With r²SCAN, we obtain for CsAgPtF6 (P312) a formation energy of -1.89 eV atom⁻¹. With r²SCAN, we obtain for Sr2Pt3LiAs4 (P-4m2) a formation energy of -0.93 eV atom⁻¹. Calculations on W4NbMo5 (P4/mmm) with TPSS (remark: doubtful: it includes the strain energy of another functional's geometry) yield a formation energy of -0.03 eV atom⁻¹. Calculations on Fe2PtPdNi4 (P4/mmm) with mBEEF (remark: doubtful: it includes the strain energy of another functional's geometry) yield a formation energy of -0.22 eV atom⁻¹. Calculations on LaRuFeSi2 (I-4m2) with GGA-PBEsol yield a formation energy of -0.76 eV atom⁻¹. Calculations on HfCrNb2C4 (C2/m) with MACE-MPA-0 (machine-learned potential) yield a formation energy of -0.47 eV atom⁻¹. Calculations on TaIrP (Pnma) with r²SCAN yield a formation energy of -0.69 eV atom⁻¹. Calculations on CaPt4In2Sn (R-3m) with SOGGA yield a formation energy of -0.52 eV atom⁻¹. Calculations on MnTe2 (Cmce) with rev-vdW-DF2 yield a formation energy of -0.18 eV atom⁻¹. In the lab, MnTe2 (Pa-3) shows a formation enthalpy of -30 kcal/mol (298 K). With GGA-PBEsol, we obtain for TiPd2In (P4/mmm) a formation energy of -0.58 eV atom⁻¹. With r2SCAN+D3(BJ), we obtain for Re2S3Se (R3m) a formation energy of -0.35 eV atom⁻¹. With rev-vdW-DF2, we obtain for Ge5SiC4 (R3m) a formation energy of 0.53 eV atom⁻¹. Calculations on NbV2Ge (Ama2) with PET-MAD-S 1.6 (machine-learned potential) yield a formation energy of -0.32 eV atom⁻¹. Calculations on PdRu6 (R-3m) with HSE06 yield a formation energy of 0.15 eV atom⁻¹. With rSCAN, we obtain for Hg2Zn2STe3 (R3m) (remark: doubtful: it includes the strain energy of another functional's geometry) a formation energy of -0.34 eV atom⁻¹. With HSE06, we obtain for CoNi8 (I4/mmm) (remark: doubtful: it includes the strain energy of another functional's geometry) a formation energy of -0.10 eV atom⁻¹.